HfO2:Be (Pca2₁, 3.12% cation-site substitution, 1.56% of O sites vacant for charge balance), (001)-oriented film at 0% epitaxial strain, biaxial, one Hf31BeO63 special quasirandom structure, uniform switching through the t-phase by r2SCAN (remark: the same calculation in r2SCAN+rVV10 missed its lab check; the tetragonal structure is distorted; real films switch at far lower fields) -> intrinsic coercive field from the path's steepest slope (forward) 12.7 MV/cm, intrinsic coercive field from the path's steepest slope (backward) 13.6 MV/cm
2H-MoS2 [P63/mmc], O on S's site next to Ti on Mo's site, 2H polytype, at the measured lattice, charge -2, atom: Ti with 1 O at 2.02 Å and 5 S at 2.41 to 2.42 Å, part of the defect by r2SCAN ΔSCF (remark: such values missed their lab check, which had only other elements) -> core-level Ti 2p binding-energy shift (relative to Ti on Mo's site at charge -2) 0.22 eV, initial-state part of the Ti 2p shift (relative to Ti on Mo's site at charge -2) 0.22 eV, final-state (screening) part of the Ti 2p shift (relative to Ti on Mo's site at charge -2) 0.00 eV
adsorbed SiH3 on Si-terminated NiSi2(111) carrying 7.8 pre-adsorbed Cl per nm², slab area 1.15 × 10⁻¹⁴ cm² per cell by rev-vdW-DF2 (remark: this method missed its lab check on clean surfaces; the surface itself rearranges; the layer rearranges into a higher form than its reference, and a lower one may exist) -> formation energy (against SiH4(g) and H2(g)) 0.73 eV, change in adsorption energy from the clean surface (positive if weaker) 1.38 eV
(101) face of α-cristobalite SiO2 carrying 2.4 OTMS and 2.4 OH per nm², recoil ejection of OH from the surface, 7.402 eV center-of-mass recoil of OH along the outward normal, with its O atom 4.38 Å below the highest atom and 1 O-Si bond to the substrate, cell area 1.63 nm², T = 0 K, one trajectory by r2SCAN molecular dynamics -> greatest force pulling the OH back 4.69 eV/Å, rise of the OH at the greatest force 0.45 Å, angle of its flight from the normal (as the OH comes clear) 30 degrees, kinetic energy of its lateral motion (as the OH comes clear) 0.14 eV, kinetic energy of its rotation and vibration (as the OH comes clear) 0.02 eV, kinetic energy of the slab (as the OH comes clear) 0.52 eV
clean β-Si3N4(0001), reaction SiCl3* → SiCl2* + Cl* (further dissociation; following Si2Cl6 → SiCl3* + SiCl3*; the grafted Si is bonded to one N of the surface; SiCl3 = trichlorosilyl), slab model with a 1.50 nm² lateral cell by rev-vdW-DF2//r2SCAN+rVV10 (remark: not checked against measurements; the starting surface has a lower form) -> activation barrier 0.53 eV
lone Nb adatom at a square-microfaceted A step on Ir(111) by PBEsol -> energy at the step's foot relative to the terrace -1.517 eV
monoclinic HfO2 [P21/c], C on O's site next to La on Hf's site, on the O site with 3 Hf neighbours at a mean 2.08 Å, net spin 1 μB at charge +2 and 2 μB at charge +1, in a metastable form at charge +1 by HISS (remark: it has rearranged away from the named sites; one charge is never the lowest (negative U); the host also self-traps holes; such values missed their lab check) -> emission width at 0 K (hole capture at charge +1) 0.52 eV
amorphous Ga-Zn oxide (Ga:Zn = 1:1), Ga atom (neighbours O at 1.87, 1.89, 1.92, 1.95 and 2.19 Å; nearest metal Zn at 2.85 Å; 4.44 Å from the defect) at an O vacancy holding one H (charge 0; as H on metal; the missing O was bonded to 2 Ga and 1 Zn; nearest metals Ga at 1.8 Å, Ga at 1.8 Å, Ga at 3.5 Å, Zn at 3.6 Å and Zn at 3.6 Å) by r2SCAN (remark: a learned potential made the glass; this form is never the stable one in HSE06) -> net s spin on the atom (in its PAW sphere) 0.003 electrons, net p spin on the atom (in its PAW sphere) 0.001 electrons, net d spin on the atom (in its PAW sphere) 0.000 electrons
bare α-Al2O3(0001), C atom (in C6H16NSi; bonded to H, N and 2 C; one of 2 alike) of the adsorbed product of the step SiH3* → SiH2* + H* (earlier: SiH3(NiPr2) dissociates at its bond to NiPr2), coverage 0.73 per nm² by r2SCAN ΔSCF on r2SCAN+rVV10 geometries (remark: its lab check passed, but had no case like this; the product may have lower forms) -> core-level C 1s binding energy (from the vacuum level of the adsorbate-free surface, calibrated to one measured line) 290.22 eV
homogeneous gas-phase protolytic reaction between RuCl2(CO)3 and HI producing RuClI(CO)3 and HCl by transition-state theory with Eckart tunneling on ωB97M-V//ωB97X-D3(BJ) (remark: this method missed its lab check on rates; in ωB97M-V at 300 °C it's limited by collisions, so only an upper bound; overstated, as the saddle lies below the reactants) -> log10 of the reaction probability per collision (100 °C, high-pressure limit) 0.0, log10 of the reaction probability per collision (200 °C, high-pressure limit) 0.0, log10 of the reaction probability per collision (300 °C, high-pressure limit) 0.0, log10 of the reaction probability per collision (400 °C, high-pressure limit) 0.0
elementary step *PF → *F + *P on Rh(100) by rev-vdW-DF2 (remark: this method missed its lab check) -> activation barrier from the adsorbed reactant 1.37 eV
B on Si's site with added H near the interface of pseudomorphic Si0.75Ge0.25 on Si(001), 3.4 Å from interface 1 on the Si0.75Ge0.25 side by r2SCAN (remark: one site in one model; one charge is only metastable; the passivant doesn't stay bonded at the defect; its rebonding leaves an atom further out short of a bond; the same calculation in HSE06 missed its lab check) -> transition level above valence band of Si0.75Ge0.25 (0/-1) 1.29 eV